Computed values

Y-substituted polar orthorhombic Hf<sub>0.5</sub>Zr<sub>0.5</sub>O<sub>2</sub> with Y on 6.25% of cation sites and 1.56% of the O sites vacant to compensate it, (001) growth plane, -3% biaxial strain, disorder represented by a single quasi-random Hf<sub>15</sub>Zr<sub>15</sub>Y<sub>2</sub>O<sub>63</sub> supercell by r2SCAN+rVV10 => ECN of Y 6.3, d<sub>mean</sub>(Y), bond length 2.232 angstrom, ECN of Hf 6.7, d<sub>mean</sub>(Hf), bond length 2.107 angstrom, ECN of Zr 6.7, d<sub>mean</sub>(Zr), bond length 2.118 angstrom
Y-substituted polar orthorhombic HfO<sub>2</sub> with Y on 12.5% of cation sites and 3.12% of the O sites vacant to compensate it, cell and ions relaxed to zero stress, single Hf<sub>28</sub>Y<sub>4</sub>O<sub>62</sub> SQS cell by r2SCAN+rVV10 => ECN of Y 6.8, d<sub>mean</sub>(Y), bond length 2.285 angstrom, ECN of Hf 6.5, d<sub>mean</sub>(Hf), bond length 2.124 angstrom, ECN of O 3.4, d<sub>mean</sub>(O), bond length 2.137 angstrom
tetragonal (P42/nmc) ZrO2 with Y on 6.25% of the cation sites and compensating vacancies on 1.56% of the O sites, clamped to the polar phase's (001) plane at -2% biaxial strain, in its own lowest orientation, one quasi-random Zr30Y2O63 cell by r2SCAN+rVV10 => ECN of Y 7.7, d<sub>mean</sub>(Y), bond length 2.302 angstrom, ECN of Zr 6.9, d<sub>mean</sub>(Zr), bond length 2.150 angstrom, ECN of O 3.5, d<sub>mean</sub>(O), bond length 2.159 angstrom
yttrium-doped Hf<sub>0.5</sub>Zr<sub>0.5</sub>O<sub>2</sub>, monoclinic P21/c polymorph, 12.5% cation-site substitution, 3.12% of O sites vacant as compensation, +2% biaxial strain relative to the polar phase's (111) plane, lowest-energy orientation for this phase, one Hf<sub>14</sub>Zr<sub>14</sub>Y<sub>4</sub>O<sub>62</sub> SQS cell by r2SCAN+rVV10 => ECN of Y 6.7, d<sub>mean</sub>(Y), bond length 2.280 angstrom, ECN of Hf 6.5, d<sub>mean</sub>(Hf), bond length 2.116 angstrom, ECN of Zr 6.5, d<sub>mean</sub>(Zr), bond length 2.135 angstrom